Simulation summary

LiLu2FeO6 in R-3, spins parallel by DFT-PBEsol → maximum spin magnetic moment on a single atom 2.300 μ_B
monoclinic Pt3SSe3Te2 in Cm by DFT-PBEsol → mean atomic volume 21 Å³/atom